crystal  space group  theory  formation energy [eV/atom]
Ga<sub>2</sub>Si<sub>2</sub>O<sub>7</sub>  C2/m  r2SCAN  -2.54
Pd3As  I-4  r2SCAN  -0.37
BaSnP  P4/nmm  r2SCAN  -0.86
Na<sub>4</sub>PbO<sub>4</sub> (sodium orthoplumbate)  P-1  r2SCAN  -1.43
Li2Mn3P9O28  P-1  r2SCAN+U  -2.37
Li10BaMg2  Fmmm  r2SCAN  0.00
Cd<sub>4</sub>TeS<sub>3</sub>  Pmn2<sub>1</sub>  r2SCAN+rVV10  -0.70
HfSiAs  P4/nmm  r2SCAN+rVV10  -0.78
PdLaSbO<sub>6</sub>  P312  r2SCAN  -1.91
CoFeMg  Imma  r2SCAN  0.05
Co<sub>4</sub>Ca<sub>2</sub>Ge<sub>3</sub>P  P4mm  r2SCAN+rVV10  -0.53
BaCoTeO6  P312  r2SCAN+U  -1.70